PBEsol+D3 gives BaSrO2 in P4/mmm an atomic volume of 18.7 Å³ per atom.
MACE-MPA-0 (machine-learned potential) predicts that SnPb3HgSe5 in Cm, monoclinic (remark: doubtful: the cells may differ in a second way, such as a distortion that only some of them made, so their differences needn't come from the stated change) has an atomic volume of 28.7 Å³ per atom.
PET-OMAD-S (machine-learned potential) gives YAg2GaAl in P4/nmm, tetragonal an atomic volume of 19.1 Å³ per atom.
HSE06 predicts that Li4SnPbS4Se2 in Cm has an atomic volume of 23.8 Å³ per atom.
PBEsol predicts that VRuNiGa in I-4m2 has an atomic volume of 12.5 Å³ per atom.
PET-OMat-S (machine-learned potential) predicts that ScAlGe in Cmcm, orthorhombic has an atomic volume of 18.2 Å³ per atom.
PET-MAD-S 1.6 (machine-learned potential) gives YIn2GaAl3N7 in Cm, monoclinic an atomic volume of 12.9 Å³ per atom.
PBEsol predicts that Ir2Ni3Pt9Ag2 in I4/mmm, tetragonal has an atomic volume of 14.3 Å³ per atom.
r2SCAN+D3(BJ) gives Sc2CF2 in R-3m, rhombohedral an atomic volume of 13.0 Å³ per atom.
PBEsol predicts that MnCuIn2 in P4/mmm, tetragonal has an atomic volume of 16.4 Å³ per atom.
r2SCAN gives SrYCuS3 in P21/m, monoclinic an atomic volume of 22.7 Å³ per atom.
PBEsol gives AlIn2Ga5As7Sb in Pm, monoclinic an atomic volume of 25.0 Å³ per atom.